Computed values

- Al2Ag2STeSe2 (C2), (001) biaxial strain, ε = +1%: GGA-PBEsol volume per atom 24.6 Å3/atom
- Pt2SnHfSe8 (P2/m), ε_[100] = +2.4%, uniaxial: r²SCAN+D3(BJ) energy relative to the unstrained structure 4.136 meV atom⁻¹, uniaxial stress (tension positive) 2.347 GPa
- Pt2IrTi (P4/mmm): GGA-PBEsol directionally averaged resistivity–mean free path product 10.94 10⁻¹⁶ Ω m², in-plane ρ_0 × λ (⊥ c) 12.45 10⁻¹⁶ Ω m², out-of-plane (c-axis) ρλ product 8.798 10⁻¹⁶ Ω m², Voigt-Reuss-Hill Poisson ratio ν_VRH 0.269, longitudinal wave velocity of the polycrystalline aggregate 5.260 km/s, aggregate shear-wave velocity V_S 2.956 km/s
- IrKSe2 (R-3m): PET-OMAD-S (machine-learned potential) (remark: without LO-TO splitting) maximum zone-center phonon frequency (no LO-TO splitting) 218 1/cm
- HgMgGe2P4 (I-4): HSE06 D_calc 4.629 g/cm^3, mean nearest-neighbour (NN) spacing 2.386 Å, length of lattice vector a 5.734 Å, cell parameter along the c axis 10.78 Å, average nearest-neighbor distance around Ge (CN = 4) 2.334 Å
- YAg2CsCl6 (R-3): r²SCAN (remark: without LO-TO splitting) maximum zone-center phonon frequency (no LO-TO splitting) 253 1/cm
- Fe5NiGa2 (I4/mmm), -1% biaxial strain in the (100) plane: GGA-PBEsol calculated energy gap 0.00 eV
- ZrS2 (R-3m), (0001) biaxial strain, ε = +1%: r²SCAN+D3(BJ) calculated energy gap 1.28 eV; vs lab value: unstrained ZrS2 (1T, P-3m1): band gap 1.68 eV